According to r²SCAN, cubic Y-Sc-Ru-Rh compound YScRuRh (F-43m) has an average QTAIM charge of Y of 1.54 e, an average QTAIM charge of Sc of 1.53 e, an average QTAIM charge of Ru of -1.50 e and an average QTAIM charge of Rh of -1.57 e.

At the r²SCAN+U shifted to the HSE06 gap level, triclinic V2O3F3 (P1) shows a static index of refraction (electronic only) of 2.02, a high-frequency dielectric constant of 4.09, a refractive index n (λ = 589 nm) of 2.13, a long-wavelength refractive-index anisotropy of 0.256, a birefringence Δn at 589 nm of 0.221 and an Abbe number (νd) of 10.